Computed values

According to r²SCAN, an In atom (bonded to 5 O at 2.09 to 2.39 Å) in a-In-Zn-O (cation ratio In:Zn = 5:1) (defect-free, quenched sample 3) (remark: such values missed their lab check, which had only other elements; a learned potential made the glass) has a quadrupole coupling C_Q of ¹¹⁵In of -99 MHz and a field-gradient asymmetry η of 0.66. At the r²SCAN level, an In atom (bonded to 5 O at 2.07 to 2.25 Å) in a-In-Ga-O (cation ratio In:Ga = 2:1) (defect-free, quenched sample 5) (remark: such values missed their lab check, which had only other elements; a learned potential made the glass) shows a quadrupole coupling C_Q of ¹¹⁵In of 203 MHz and a field-gradient asymmetry η of 0.60. At the HSE06 on r2SCAN geometries level, an In atom (with a share of the trapped electrons; neighbours O at 2.15, 2.25, 2.27, 2.42 and 2.46 Å; nearest metal Ga at 2.98 Å; 1.86 Å from the defect) at an O vacancy (charge 0; the missing O was bonded to 2 In and 1 Ga; nearest metals In at 1.7 Å, In at 1.9 Å, Ga at 2.6 Å, Ga at 3.1 Å and Ga at 3.4 Å) in amorphous In-Ga-Zn oxide (In:Ga:Zn = 3:2:1) (remark: such values missed their lab check, which had only other elements; a learned potential made the glass) shows a quadrupole coupling C_Q of ¹¹⁵In of 136 MHz and a field-gradient asymmetry η of 0.82. According to r²SCAN, an In atom (bonded to 6 O; 2.88 Å from the defect) at interstitial H (charge -1; as a hydroxyl; nearest metals Zn at 2.4 Å, In at 2.6 Å, In at 2.7 Å, Zn at 2.8 Å and In at 2.9 Å) in a-In-Zn-O (cation ratio In:Zn = 2:1) (remark: such values missed their lab check, which had only other elements; a learned potential made the glass; it may ionize in a larger cell; metals trap two of the electrons, and in HSE06 such forms are almost never as stable as charge +1; includes a lasting rearrangement of the glass) has a quadrupole coupling C_Q of ¹¹⁵In of 290 MHz and a field-gradient asymmetry η of 0.46. According to HSE06 on r2SCAN geometries, an In atom (bonded to 6 O; 3.96 Å from the defect) at an O vacancy holding two H (charge +2; as one H on metal and a hydroxyl; the missing O was bonded to 3 In and 1 Ga; nearest metals In at 2.1 Å, Ga at 2.2 Å, In at 2.2 Å, In at 2.5 Å and In at 3.4 Å) in amorphous In-Ga oxide (In:Ga = 3:1) (remark: such values missed their lab check, which had only other elements; a learned potential made the glass) has a quadrupole coupling C_Q of ¹¹⁵In of -263 MHz. At the r²SCAN level, an In atom (bonded to 6 O; 3.95 Å from the defect) at an O vacancy holding one H (charge +1; as H on metal; the missing O was bonded to 4 In; nearest metals In at 2.1 Å, In at 2.1 Å, In at 2.4 Å, In at 2.5 Å and In at 3.5 Å) in amorphous form of In2O3 (remark: such values missed their lab check, which had only other elements; a learned potential made the glass) shows a quadrupole coupling C_Q of ¹¹⁵In of -97 MHz and a field-gradient asymmetry η of 0.49.